DFT (LDA) run on β-HgS, sulfur-site bromine (Br_S), 1 in 16 finished: substitution energy = -0.27 eV
PET-MAD-S 1.6 (machine-learned potential) run on ScGaF6 in R-3, no. 148 finished: transverse speed of sound in a polycrystal = 2.907 km/s, elastic Debye temperature = 396.6 K
MACE-MPA-0 (machine-learned potential) run on CaMgCr4O8 in F-43m (remark: not the ground state) finished: bulk modulus = 147 GPa
DFT-r2SCAN run on IrPt7 in Cmmm, no. 65 finished: density of states within about 0.4 eV of the Fermi level = 1.392 states/eV per atom